## reaction Ru(dmbd)(CO)3* → Ru(dmbd)(CO)2* + CO* on Ru(0001) precovered with 7.5 O per nm², 1.59 nm² cell, dmbd: 2,3-dimethylbutadiene
harmonic transition-state theory on RPBE//rev-vdW-DF2 results
remark: may be too fast, as any rise to the separated fragments isn't counted
log10(reaction probability per collision from the gas) at 300 °C, site blocking by the layer ignored: -15.0

## surface reaction MoOCl₄_ads → MoCl₄_ads + O_ads on Mo(110) with 5.3 × 10¹⁴ cm⁻² of preadsorbed NH, 1.12 nm² cell
harmonic transition-state theory on rev-vdW-DF2 results
remark: this method missed its lab check on clean surfaces' barriers; the layer rearranges into a higher form than its reference, and a lower one may exist; may be too fast, as any rise to the separated fragments isn't counted
log10(reaction probability per collision from the gas) at 300 °C, site blocking by the layer ignored: 0.0

## reaction Rh(acac)3* → Rh(CH3C(O)CHC(CH2)O)(acac)2* + H* on Rh(111) precovered with 23.5 B per nm², 1.57 nm² cell, acac: acetylacetonate
harmonic transition-state theory on rev-vdW-DF2 results
remark: this method missed its lab check on clean surfaces' barriers; the layer has a lower arrangement that the search missed; the surface itself rearranges; the search may have missed a lower arrangement of the layer
log10 of the reaction probability per incident gas molecule at 300 °C: -1.5